Computed values

When the arsenic–nitrogen pair, where arsenic replaces silicon and nitrogen is displaced from the center of a vacant nickel site, in NiSi (space group Pnma) (MnP-type structure, 96-site supercell, pair separation 3.14 Å, lattice-site separation 2.39 Å, no shared host neighbors, N coordinated by 3 Si and 1 Ni) is calculated with r²SCAN (remark: not checked against measurements; may include binding to the vacancy beside N; the interaction reaches far, so further shells and periodic images may matter), the binding energy (positive for attraction) is 0.264 eV.

We ran RPBE on rescaled r2SCAN geometries on the complex of substitutional Ru_Ni with off-centre O_Ni in NiAl (space group Pm-3m) (CsCl-type structure, 108-site supercell, pair separation 3.25 Å, lattice-site separation 2.86 Å, 2 shared host neighbors, O coordinated by 4 Al and 1 Ni) (remark: not checked against measurements; may include binding to the vacancy beside O) and found that its binding energy (positive for attraction) is -0.032 eV.

We ran r²SCAN on the substitutional Zn-Cl pair (both on Cu sites) in Cu (space group Fm-3m) (108-site supercell, pair separation 3.60 Å, lattice-site separation 3.57 Å, 4 common host neighbors) (remark: this method missed its lab check on indium's pairs in Cu and Ag) and found that its binding energy (positive for attraction) is 0.004 eV.

We ran r²SCAN on interstitial C paired with interstitial N in Co (space group Fm-3m) (108-site supercell, C–N distance 2.65 Å, 2 shared host neighbors, C coordinated by 6 Co and N by 6 Co) (remark: not checked against measurements; r2SCAN overstates cobalt's moment) and found that its binding energy (positive for attraction) is 0.044 eV.

We ran r²SCAN on the Cl-Cl pair (Cl on Mo's site) in Mo (space group Im-3m) (108-site supercell, 3.01 Å apart, on lattice sites 3.15 Å apart, sharing no host neighbours) (remark: this method missed its lab check on indium's pairs in Cu and Ag) and found that its binding energy (positive for attraction) is 0.918 eV.

We ran r²SCAN on the O-S pair (both atoms off-center substitutionals on Ir sites) in Ir (space group Fm-3m) (108-site cell, pair separation 2.11 Å (lattice sites 2.72 Å apart), no host neighbours in common, CN(O–Ir) = 2, CN(S–Ir) = 4) (remark: this method missed its lab check on indium's pairs in Cu and Ag; may include binding to the vacancies beside the guests) and found that its binding energy (positive for attraction) is 0.900 eV.

When the substitutional-interstitial W-C pair (W on the Ru site) in Ru (space group P6₃/mmc) (cell with 96 lattice sites, defect–defect distance 4.54 Å, 1 bridging host atom, C 6-fold coordinated to Ru) is calculated with PBEsol on rescaled r2SCAN geometries (remark: not checked against measurements; may not be converged with the k-mesh), the binding energy (positive for attraction) is 0.003 eV.

We ran RPBE-D3(0) on r2SCAN+rVV10 geometries on one Br atom on free-standing graphene with a divacancy whose 4 rim atoms are replaced by N and O in turn (remark: barely checked against measurements) and found that its E(host) + E(free atom) − E(host + atom) at the lowest-energy site is 0.98 eV, its deepest-site energy with respect to half a Br₂ molecule is 0.13 eV and its energy of the deepest site relative to adsorption on the pristine sheet is -0.18 eV.

When interstitial O paired with F sitting off-centre in the Rh vacancy in Rh (space group Fm-3m) (108-atom host supercell) is calculated with r²SCAN (remark: not checked against measurements; may include binding to the vacancy beside F; the interaction reaches far, so further shells and periodic images may matter), the binding energy of the lowest-energy configuration found (positive = attractive) is 1.224 eV.

When one Pb atom on free-standing monolayer 1H-MoTe2 with one Te vacancy in the upper face is calculated with RPBE on r2SCAN+rVV10 geometries (remark: the same calculation in r2SCAN+rVV10 missed its lab check), the depth of the deepest binding site below the free-atom energy (positive if bound) is 2.67 eV, the ΔE_TS for atom permeation, referenced to the gas-phase atom is 1.06 eV, the energy of the lowest-energy site referenced to the adatom on the pristine sheet is -2.02 eV and the transition-state energy of through-layer migration, adatom on the pristine layer as reference is 1.72 eV.

When one O atom on free-standing graphene with a divacancy is calculated with r2SCAN+rVV10 (remark: barely checked against measurements), the E(host) + E(free atom) − E(host + atom) at the lowest-energy site is 7.22 eV, the deepest-site energy with respect to half an O₂ molecule is -4.41 eV and the energy of the deepest site relative to adsorption on the pristine sheet is -5.42 eV.